[r²SCAN+rVV10 on rescaled PBEsol geometries] Ir (iridium) in Fm-3m, F adatom on the (111) surface, unreconstructed, with the B step (close-packed, with a triangular microfacet), on the vicinal (332) surface with terraces 12.5 Å wide, one F per 8.1 Å of step (remark: this method missed its lab check): energetic preference for the best step site over the best terrace site (positive for accumulation at steps) = 0.50 eV, step energy change Δβ per unit length (F moved from terrace to step) = -62 meV/Å, log₁₀(θ_step/θ_terrace) for the most favorable step and terrace sites in the dilute Boltzmann limit at 25 °C = 8.5, log₁₀(θ_step/θ_terrace) for the most favorable step and terrace sites in the dilute Boltzmann limit at 200 °C = 5.4, log₁₀(θ_step/θ_terrace) for the most favorable step and terrace sites in the dilute Boltzmann limit at 400 °C = 3.8